Computed values

We ran HSE06 with spin–orbit coupling on holes in CaPtP [Pmc21] and found that its Seebeck coefficient at 300 K (doping 1e+18 per cm³) is -16 μV/K, its Seebeck coefficient at 300 K (doping 1e+19 per cm³) is 22 μV/K, its Seebeck coefficient at 300 K (doping 1e+20 per cm³) is 61 μV/K and its Seebeck coefficient at 300 K (doping 1e+21 per cm³) is 18 μV/K.

When holes in monoclinic LiScP<sub>2</sub>O<sub>7</sub> (lithium scandium pyrophosphate) [P2<sub>1</sub>] is calculated with HSE06 with spin–orbit coupling (remark: The holes are so heavy that they may hop rather than move in bands, which the calculation assumes), the Seebeck coefficient at 300 K (doping 1e+18 per cm³) is 785 μV/K, the Seebeck coefficient at 300 K (doping 1e+19 per cm³) is 586 μV/K, the Seebeck coefficient at 300 K (doping 1e+20 per cm³) is 388 μV/K and the Seebeck coefficient at 300 K (doping 1e+21 per cm³) is 190 μV/K.

When holes in LaYO3 [Ibca] is calculated with HSE06 with spin–orbit coupling (remark: The holes are so heavy that they may hop rather than move in bands, which the calculation assumes), the Seebeck coefficient at 300 K (doping 1e+18 per cm³) is 728 μV/K, the Seebeck coefficient at 300 K (doping 1e+19 per cm³) is 530 μV/K, the Seebeck coefficient at 300 K (doping 1e+20 per cm³) is 332 μV/K and the Seebeck coefficient at 300 K (doping 1e+21 per cm³) is 141 μV/K.

When holes in B2 TiFe is calculated with r2SCAN with spin–orbit coupling (remark: The undoped crystal's own electrons and holes change the coefficient by 10 μV/K or more up to 10²¹ per cm³ at 300 K, up to 10²¹ at 600 K and up to 10²¹ at 900 K, and the second set's often at heavier doping and lower temperature too. Those values hang on the overlap, and on giving electrons and holes the same relaxation time. HSE06 gives these bands no gap), the Seebeck coefficient at 300 K (doping 1e+18 per cm³) is 4 μV/K, the Seebeck coefficient at 300 K (doping 1e+19 per cm³) is 4 μV/K, the Seebeck coefficient at 300 K (doping 1e+20 per cm³) is 4 μV/K and the Seebeck coefficient at 300 K (doping 1e+21 per cm³) is 5 μV/K.